Simulation summary

rhombohedral ScCoF₆ (R3̄) was studied in PET-OMat-S (machine-learned potential) (remark: without LO-TO splitting), where its top optical phonon equals 575 cm⁻¹.